* SrMgO4 in C2: PBEsol (remark: without LO-TO splitting) top optical phonon 866 cm-1
* La3SnO in Pm-3m: r2SCAN lattice constant a 5.054 Å, density 7.091 g/cm³, mean distance to the nearest neighbour 2.737 Å
* BaB2ZrS3O3 in P1: r²SCAN+rVV10 (remark: doubtful) hole mass (harmonic mean over directions) 3.105 m_e
* ordered Mg0.25Cd0.75S in P3m1: PET-OMat-S (machine-learned potential) volume 25.4 Å³/atom
* CaCuPN in P4/nmm: OFR2 volume 14.1 Å³/atom
* ordered Na0.5Li0.5NbS2 in P-3m1: r2SCAN energy of formation -1.49 eV/atom
* Cs2NaInBr5Cl in I4mm: LDA (remark: doubtful) hole mass (harmonic mean over directions) 1.041 m_e
* SiGe in Pmma, at 2 GPa: r2SCAN computed smallest direct gap 0.763 eV
* ordered In0.25Al0.75P0.5Sb0.25As0.25 in Cm: PET-OMAD-S (machine-learned potential) shear modulus (Hill average) 32.21 GPa, Young's modulus (Hill average) 83.01 GPa, highest zone-centre vibration of the computed cell 388.2 cm⁻¹, energy of mixing from InAl3P2Sb2 and InAl3P2As2 in the Cmm2 structure 9.221 meV/atom, Poisson's ratio (Hill average) 0.289, Vickers hardness (empirical estimate) 4.863 GPa
* SrAl2Te4 in P4/nbm: LDA energy of formation -0.84 eV/atom
* SnGe3Si6 in I-4m2, -1% uniaxial strain along [110]: r2SCAN energy relative to the unstrained cell 0.779 meV/atom, uniaxial stress, positive in tension -1.120 GPa
* Zr2RuSi2 in Immm, under uniaxial strain of +0.5% in the [001] direction: PET-OMat-S (machine-learned potential) (remark: without LO-TO splitting) top optical phonon 423 cm-1
* Ta3Tl in P4/mmm: HSE06 lowest optical phonon at the zone centre (negative if imaginary) 109.8 cm⁻¹
* Be2Zn3S4Se in I-4m2, +3.6% shear deformation between [100] and [001]: r2SCAN mean distance to the nearest neighbour 2.236 Å, shortest distance from Be to its first shell of neighbours 2.140 Å, longest distance from Be to its first shell of neighbours 2.267 Å
* cristobalite-type AlPO4 in I-4: HSE06 computed band gap 7.53 eV; vs observed: AlPO4 (phase not stated): optical gap 8.1 eV
* Tl4H2SeSBr2 in Pm: r2SCAN density 6.516 g/cm³, mean distance to the nearest neighbour 2.426 Å, lattice constant a 6.611 Å, lattice constant b 4.741 Å, lattice constant c 9.410 Å, β of the conventional cell 109.6 °
* BaS in P63/mmc: r2SCAN shear modulus (Hill average) 22.74 GPa, Young's modulus (Hill average) 58.04 GPa, elastic constant C11 66.60 GPa, elastic constant C12 32.46 GPa, elastic constant C13 23.04 GPa
* ordered TaW0.5Mo0.5P2 in Amm2: LDA density of states within about 0.2 eV of the Fermi level 0.380 states/eV per atom
* Y4ZrNbZn6 in C2/m: r2SCAN energy of formation -0.23 eV/atom
* MgPtCuIn in F-43m: PET-OMAD-S (machine-learned potential) (remark: without LO-TO splitting) top optical phonon 257 cm-1
* YAgTe2 in C2/m: PBEsol (remark: doubtful: it relaxed to a cell whose proportions differ from the given one's by over 8%) hole mass (harmonic mean over directions) 0.193 m_e, shear modulus (Hill average) 22.94 GPa, Young's modulus (Hill average) 60.81 GPa, Poisson's ratio (Hill average) 0.326, longitudinal speed of sound in a polycrystal 3.591 km/s
* Sc2Ag4Cu2B in I4/mmm, on the lattice of Sc2Rh4Cu2B: r²SCAN+SOC density of states within about 0.2 eV of the Fermi level 0.628 states/eV per atom
* Ti2NbSb in P4/mmm: PBEsol resistivity times mean free path, ρλ (mean over directions) 12.46 10⁻¹⁶ Ω m², resistivity times mean free path, ρλ (in the basal plane) 13.80 10⁻¹⁶ Ω m², resistivity times mean free path, ρλ (along c) 10.42 10⁻¹⁶ Ω m², Poisson's ratio (Hill average) 0.279, longitudinal speed of sound in a polycrystal 5.694 km/s, transverse speed of sound in a polycrystal 3.153 km/s
* Ca2SnTe3 in Immm: PBEsol lowest optical phonon at the zone centre (negative if imaginary) 52.73 cm⁻¹